Calculated properties

optB88-vdW gives MoO4S4W3 [Pm, No. 6] (uniaxial strain ∥ [100]: -1%) a total energy per atom referenced to zero strain of 1.466 meV per atom and an axial stress under uniaxial loading (tensile positive) of -3.155 GPa.
DFT (PBEsol) gives tellurium trioxide [R-3c, No. 167] (+0.8% (10-10) biaxial strain) a total energy per atom referenced to zero strain of 1.236 meV per atom and a direction-averaged in-plane stress σip (positive for tension) of 2.102 GPa.
GFN1-xTB (tight binding) gives AlB4N5 [I-4m2, No. 119] (-2.25% (001) biaxial strain) a total energy per atom referenced to zero strain of 14.60 meV per atom and a direction-averaged in-plane stress σip (positive for tension) of -15.59 GPa.
PET-OMAD-S+D3(BJ) (machine-learned potential) gives Ga2AsSb [P-4m2] (+0.75% biaxial strain in the (001) plane) a total energy per atom referenced to zero strain of 0.684 meV per atom and a direction-averaged in-plane stress σip (positive for tension) of 0.591 GPa.
DFT (PBEsol) predicts that stannite Cu2ZnGeSe4 [I-42m] (-3.6% uniaxial strain along [100], other dimensions held) has a total energy per atom referenced to zero strain of 8.347 meV per atom and an axial stress under uniaxial loading (tensile positive) of -3.546 GPa.
SevenNet-l3i5+D3(BJ) (machine-learned potential) gives Sb2Se5Sn [P1, No. 1] (-0.8% (001) biaxial strain) a total energy per atom referenced to zero strain of 0.270 meV per atom and a direction-averaged in-plane stress σip (positive for tension) of -0.177 GPa.
DFT-LDA gives magnesium cyanamide [R-3m, No. 166] (uniaxial strain ∥ [0001]: +1%) a total energy per atom referenced to zero strain of 1.213 meV per atom and an axial stress under uniaxial loading (tensile positive) of 3.705 GPa.
PET-OMAD-S (machine-learned potential) predicts that CdN2Si [I-42d, No. 122] (-2.25% (001) biaxial strain) has a total energy per atom referenced to zero strain of 8.034 meV per atom and a direction-averaged in-plane stress σip (positive for tension) of -4.967 GPa.
GFN1-xTB (tight binding) gives ordered Si0.5Ge0.5 [Imm2, No. 44] (-1.6% (001) biaxial strain) a total energy per atom referenced to zero strain of 4.778 meV per atom and a direction-averaged in-plane stress σip (positive for tension) of -1.968 GPa.
r2SCAN meta-GGA gives In3GaSbAs3 [Amm2] (+3.6% biaxial strain in the (100) plane, other dimensions held) a total energy per atom referenced to zero strain of 27.71 meV per atom and a direction-averaged in-plane stress σip (positive for tension) of 4.042 GPa.
DFT-LDA gives tetragonal SiS2 [I-42d] (-1.6% biaxial strain in the (110) plane) a total energy per atom referenced to zero strain of 2.258 meV per atom and a direction-averaged in-plane stress σip (positive for tension) of -1.111 GPa.
DFT (PBEsol) gives LaLuO6Y2 [Pm, No. 6] (uniaxial strain ∥ [100]: +0.5%) a total energy per atom referenced to zero strain of 0.130 meV per atom and an axial stress under uniaxial loading (tensile positive) of 0.606 GPa.
WC gives ZnHgTe2 [P3m1] (-3% biaxial strain in the (11-20) plane) a total energy per atom referenced to zero strain of 11.35 meV per atom and a direction-averaged in-plane stress σip (positive for tension) of -1.732 GPa.
DFT (PBEsol) gives AlAs2In2N [I-4m2, No. 119] (+1% (001) biaxial strain) a total energy per atom referenced to zero strain of 1.320 meV per atom and a direction-averaged in-plane stress σip (positive for tension) of 1.005 GPa.
r2SCAN meta-GGA predicts that ScInGa2N4 [R-3m] (-1.2% biaxial strain in the (0001) plane) has a total energy per atom referenced to zero strain of 5.220 meV per atom and a direction-averaged in-plane stress σip (positive for tension) of -6.377 GPa.
PET-OMat-S+D3(BJ) (machine-learned potential) gives GeBiTe2Se [C2] (-1% biaxial strain in the (001) plane) a total energy per atom referenced to zero strain of 1.258 meV per atom and a direction-averaged in-plane stress σip (positive for tension) of -0.656 GPa.
BLYP gives ferroelectric lithium niobate [R3c, No. 161] (+2% equibiaxial strain in (0001), other strain components zero) a total energy per atom referenced to zero strain of 5.942 meV per atom and a direction-averaged in-plane stress σip (positive for tension) of 4.036 GPa.
Stillinger-Weber (force field) gives ordered ZnS0.5Te0.5 [R3m, No. 160] (sheared by +3.6% between the [0001] and [1-100] axes) a total energy per atom referenced to zero strain of 2.582 meV per atom and a shear stress of 0.948 GPa.
r2SCAN meta-GGA predicts that RbKAu2SeS [Amm2] (+1% biaxial strain in the (001) plane, other dimensions held) has a total energy per atom referenced to zero strain of 0.668 meV per atom and a direction-averaged in-plane stress σip (positive for tension) of 0.340 GPa.
DFT (PBEsol) predicts that CaHf2N4Sr [P4mm, No. 99] (+1.6% (001) biaxial strain) has a total energy per atom referenced to zero strain of 5.216 meV per atom and a direction-averaged in-plane stress σip (positive for tension) of 3.256 GPa.
PET-MAD-S 1.6 (machine-learned potential) gives hafnium lead carbide MAX phase (-0.75% (0001) biaxial strain) a total energy per atom referenced to zero strain of 1.593 meV per atom and a direction-averaged in-plane stress σip (positive for tension) of -1.925 GPa.
DFT (PBEsol) predicts that Cs2Se3Ti [Cmcm, No. 63] (+1% (010) biaxial strain) has a total energy per atom referenced to zero strain of 0.875 meV per atom and a direction-averaged in-plane stress σip (positive for tension) of 0.409 GPa.
WC predicts that ZnTe [F-43m] (+3% shear strain between [001] and [110]) has a total energy per atom referenced to zero strain of 2.340 meV per atom and a shear stress of 0.834 GPa.
PET-OMAD-S (machine-learned potential) gives Li2BaTiO4 [I-42m] (+1.5% uniaxial strain along [001], other dimensions held) a total energy per atom referenced to zero strain of 0.890 meV per atom and an axial stress under uniaxial loading (tensile positive) of 1.423 GPa.
r2SCAN meta-GGA gives CN2O2Y2 [P63/mmc, No. 194] (uniaxial strain ∥ [0001]: +0.75%) a total energy per atom referenced to zero strain of 0.471 meV per atom and an axial stress under uniaxial loading (tensile positive) of 1.448 GPa.
BEEF-vdW gives AgCl6Ta [R-3, No. 148] (-0.75% (0001) biaxial strain) a total energy per atom referenced to zero strain of 0.527 meV per atom and a direction-averaged in-plane stress σip (positive for tension) of -0.228 GPa.
r2SCAN meta-GGA predicts that WO3 [P21/c] (+1.2% shear strain between [001] and [010]) has a total energy per atom referenced to zero strain of 0.321 meV per atom and a shear stress of 0.648 GPa.
DFT (PBEsol) gives BaO10Si2Sr5 [Fmm2, No. 42] (-2.4% (001) biaxial strain) a total energy per atom referenced to zero strain of 8.918 meV per atom and a direction-averaged in-plane stress σip (positive for tension) of -4.234 GPa.
GFN1-xTB (tight binding) gives β-silicon nitride (sheared by +2.25% between the [0001] and [11-20] axes) a total energy per atom referenced to zero strain of 1.281 meV per atom and a shear stress of 1.608 GPa.
optB88-vdW gives TeSe2 [C2] (-3% uniaxial strain along [010]) (remark: doubtful: it relaxed to a cell whose proportions differ from the given one's by over 8%) a total energy per atom referenced to zero strain of 2.506 meV per atom and an axial stress under uniaxial loading (tensile positive) of -0.963 GPa.
SevenNet-l3i5 (machine-learned potential) gives L12 Pd3Ti (+2% (001) biaxial strain) a total energy per atom referenced to zero strain of 7.021 meV per atom and a direction-averaged in-plane stress σip (positive for tension) of 3.571 GPa.
PET-MAD-S 1.6 (machine-learned potential) gives A15 AuNb3 (+1% equibiaxial strain in (110), other strain components zero) a total energy per atom referenced to zero strain of 3.632 meV per atom and a direction-averaged in-plane stress σip (positive for tension) of 3.211 GPa.